crystal	symmetry	case	functional	remark	ionisation energy [eV]
VSiO$_{3}$	C2/c	(001) slab, 7.4 Å thick film	r²SCAN	not the ground state	4.1
Ga$_{5}$PAs$_{2}$Sb$_{2}$	Cm	(010) slab, 4.1 Å thick film	r²SCAN	-	5.4
RbH2OF	Pnma	(010) surface, 6.2 Å film	vdW-DF3-opt2	-	6.6
pyrite-type MgTe2	Pa-3	(110) surface, 5.0 Å film	revTPSS	-	5.1
VCa$_{2}$O$_{4}$	-	film, in (010) orientation,, ≈14-Å-thick layer with the outermost Ca substituted by Sr, indices in the ordered crystal's lattice basis	HSE12s	-	4.2
BaSr2Fe2O6	I4/mmm	(101) surface, 3.8 Å film	HSE06	not the ground state; doubtful: this k-mesh is coarse for a metal	5.4
ZnHg$_{3}$Te$_{4}$	R3m	(11$\bar{2}$0) slab, 6.8 Å thick film	N12	-	4.8
RbSrCl3	Pnma	(001) surface, 15.2 Å film	HSE06	-	7.7
Zn$_{2}$MgTe$_{3}$	Cmc2$_{1}$	(010) slab, 11.4 Å thick film	HISS	-	6.1
YKTe$_{2}$	R$\bar{3}$m	(10$\bar{1}$0) slab, 5.1 Å thick film	HSE06	-	4.4
SnRbCl$_{2}$I	P$\bar{1}$	(110) slab, 4.6 Å thick film	r²SCAN	-	6.3
Sn$_{3}$Se$_{2}$S$_{4}$	P$\bar{1}$	2D sheet, 2 ML	HSE06@PBE	-	7.0
InCsBr$_{3}$	Fm$\bar{3}$m	(110) slab, 12.1 Å thick film	r²SCAN+rVV10	-	5.2
AuCsSe$_{3}$	C2/c	(001) slab, 10.6 Å thick film	BLYP	-	4.4
Al$_{3}$GaN$_{2}$P$_{2}$	P3m1	(11$\bar{2}$0) slab, 8.7 Å thick film	HSE06	-	5.5
tetragonal YNbO4	I41/a	(001) surface, 5.4 Å film	PBEsol	-	7.3
BeCsCl$_{3}$	C2/m	(110) slab, 20.9 Å thick film	PBEsol+D3(BJ)	-	6.4
GaIn$_{7}$Se$_{8}$	Cm	2D sheet, 2 ML	N12	doubtful	5.3
NbBa$_{2}$N$_{3}$	C2/c	(001) slab, 13.1 Å thick film	r²SCAN	-	3.7
Al$_{2}$In$_{3}$AsSb$_{4}$	I$\bar{4}$m2	(100) slab, 8.9 Å thick film	r²SCAN	-	4.8
GeAsSe	-	2D sheet	HSE06	-	5.4
AsSBr	P21/m	sheet, 3 layers	rVV10	-	6.4
InSnBr3	R3c	(11-20) surface, 15.9 Å film	r²SCAN	-	5.7
Pb$_{2}$SeTe	Pmn2$_{1}$	(100) slab, 9.1 Å thick film	PBEsol	-	4.7